rev-vdW-DF2 predicts that the reaction cymene* → cyclo[C(CH(CH3)2)CHCHC(CH2)CHCH]* + H* on Ru(0001) (cymene: p-cymene) (remark: not checked against measurements) has a reaction energy (each species adsorbed separately) of -0.58 eV. r2SCAN+rVV10//rev-vdW-DF2 gives the surface reaction Al(CH3)2(ads) + MoO2Cl2(ads) → Al(CH3)2Cl(ads) + MoO2Cl(ads) on Mo(110) (remark: this method puts whole depositions too far uphill) a reaction energy (each species adsorbed separately) of -0.01 eV.